Simulation summary

At the DFT-PBEsol level, rhombohedral KRhS2 (R3m, rhombohedral) shows a hole conductivity effective mass (directional harmonic mean) of 1.352 m₀, an isotropic shear modulus μ (Hill approximation) of 36.44 GPa, a modulus of elasticity (Hill average) of 93.44 GPa, a second-order elastic constant C11 of 143.2 GPa and a second-order elastic constant C12 of 55.54 GPa.

At the WC level, LuTaN2O (P4mm) (at 10 GPa) shows a hole conductivity effective mass (directional harmonic mean) of 0.420 m₀.

According to WC, cubic ordered Mg0.5Zn0.5Co2S4 (F-43m, cubic) (biaxial ε∥ = -2%, (111) plane) has a computed minimum direct band gap of 0.519 eV.

At the BEEF-vdW level, tetragonal CaCoSb2 (P4/nmm, tetragonal) (at 6 GPa) shows a cell volume per atom of 21.5 Å³/atom.

According to DFT (LDA), trigonal BaFeO6Rh (P312, trigonal) (at 1.5 GPa) has an electronic density of states near the Fermi level (within about 0.2 eV) of 0.321 states/eV per atom, a spin polarization near the Fermi level of 25.98 % and a maximum atom-resolved spin moment of 1.580 μ_B.

At the MACE-MPA-0 (machine-learned potential) level, cubic Na2O6RuSc (Fm-3m, cubic) shows a formation enthalpy of -1.86 eV per atom.

According to r2SCANh, tetragonal CGeSn2 (I-42d, tetragonal) has a computed minimum direct band gap of 0.504 eV.

At the DFT-PBEsol level, rhombohedral AgIn3Ni8 (R3m, rhombohedral) (biaxial ε∥ = +1%, (10-10) plane) shows a cell volume per atom of 13.3 Å³/atom.

At the sX-LDA level, SbInO3 (Pnma) shows a computed minimum direct band gap of 2.816 eV and a median of the optical transition energies of 7.170 eV.

At the DFT-r2SCAN level, Ag2CdZn3Ga2S8 (P1) (-1.5% uniaxial strain along [010]) shows an a-axis lattice constant of 6.437 Å, a lattice parameter b of 6.581 Å, a cell length c of 7.970 Å, a theoretical density of 4.526 g/cm³, a ⟨dNN⟩ of 2.332 Å and a distance from cadmium to the closest atom in its first coordination shell of 2.515 Å.

At the PBEsol+SOC level, rhombohedral Cl6CuNa2Sn (R3, rhombohedral) shows an electronic density of states near the Fermi level (within about 0.2 eV) of 0.206 states/eV per atom.

At the DFT-HSE06 level, monoclinic Mo8Nb2Ta (C2/m, monoclinic) shows an electronic density of states near the Fermi level (within about 0.4 eV) of 0.403 states/eV per atom.

At the GFN1-xTB (tight binding) level, rhombohedral Bi8Te3 (R-3m, rhombohedral) (biaxial ε∥ = -1%, (0001) plane) shows a strain energy of 1.332 meV/atom and an avg. in-plane stress (+ = tension) of -0.656 GPa.

At the DFT (LDA) level, orthorhombic AlMo4Ru3 (Pmmm, orthorhombic) (lattice parameters set to Ti4Ru3Al values) shows an electronic density of states near the Fermi level (within about 0.2 eV) of 1.427 states/eV per atom.

At the r2SCAN+D3(BJ) level, hexagonal NbSe6Te2W3 (P-6m2, hexagonal) (+1.6% strain along [1-100], no Poisson relaxation) shows a ⟨dNN⟩ of 2.600 Å, a distance from selenium to the closest atom in its first coordination shell of 2.544 Å and a distance from Se to its farthest first-shell neighbor of 2.556 Å.

At the DFT-PBEsol level, H-type La2O7Si2 (+1.6% [010] uniaxial strain) shows a computed E_gap of 4.79 eV.

At the evGW0@PBEsol level, cubic Cs2F6Si (Fm-3m, cubic) (biaxial ε∥ = +1%, (111) plane) shows a computed E_gap of 11.42 eV.

According to DFT-r2SCAN, tetragonal MnSi2V5 (P-4m2, tetragonal) has an a-axis lattice constant of 4.614 Å, a cell length c of 4.635 Å, a theoretical density of 6.157 g/cm³, a ⟨dNN⟩ of 2.374 Å, a distance from manganese to the closest atom in its first coordination shell of 2.317 Å and a distance from Mn to its farthest first-shell neighbor of 2.828 Å.

At the QSGW level, Cd2AlBiO6 (R3) shows a computed minimum direct band gap of 2.796 eV.

At the r2SCAN+D3(BJ) level, tetragonal CS2 (P4_2/mnm, tetragonal) shows a lowest optical phonon frequency at Γ (imaginary shown as negative) of 53.86 cm⁻¹.

At the DFT-HSE06 level, rhombohedral Ga2MnO6Sr2 (R-3m, rhombohedral) (at 5 GPa) shows a computed E_gap of 0.52 eV.

At the MACE-MPA-0 (machine-learned potential) level, trigonal C6Mn2P6Ru (P-31m, trigonal) shows a lowest optical phonon frequency at Γ (imaginary shown as negative) of -78.20 cm⁻¹.

At the DFT-r2SCAN level, tetragonal ordered NaLiSe0.5Te0.5 (P4mm, tetragonal) shows a me* of 0.29 m₀.

At the DFT-HSE06 level, corundum-type Mg4O9Ta2 (P-3c1 ordered phase, 50% dissimilar pairs) shows a computed E_gap of 5.91 eV.

At the DFT-PBEsol level, Y2Co5P2 (P4/mmm) (-1.5% biaxial strain in the (001) plane) shows a total magnetic moment per atom of 0.04 μB/atom.

According to DFT-PBEsol, tetragonal BeMnSe2 (P-4m2, tetragonal) (two-up, one-down spin sequence) has a total magnetic moment per atom of 0.42 μB/atom.

According to DFT-r2SCAN, trigonal As2Ba3S8 (P-3m1, trigonal) (biaxial ε∥ = +0.75%, (0001) plane) (remark: doubtful) has a hole conductivity effective mass (directional harmonic mean) of 0.819 m₀.

At the MACE-MPA-0 (machine-learned potential) level, rhombohedral AlAs2LaO6 (R-3, rhombohedral) shows a formation enthalpy of -2.21 eV per atom.

According to DFT-HSE06, LiY2Cu2 (P4/mbm) (at 2 GPa) has a computed E_gap of 0.00 eV.

At the DFT-PBEsol level, orthorhombic BrCl3Cs2Yb (Cmme, orthorhombic) shows a bulk modulus B0 of 20 GPa.

At the PET-OMat-S (machine-learned potential) level, monoclinic Al2CPr2Ru2 (C2/m, monoclinic) shows a formation enthalpy of -0.48 eV per atom.

According to r2SCAN+D3(BJ)-ATM, C6H4Br2O2S (Pc) has a hole conductivity effective mass (directional harmonic mean) of 4.825 m₀.